First-principles data

With r2SCAN+D3(BJ)-ATM, we obtain for Bi4Te2Se (space group R-3m) (remark: doubtful: it includes the strain energy of another functional's geometry) a ΔE_f of -0.23 eV atom⁻¹.